Simulation summary

Task: estimate the GGA-PBE result for K₄ZnBiAs (space group No. 160).
Answer: elastic constant C33 32.24 GPa and elastic constant C44 2.86 GPa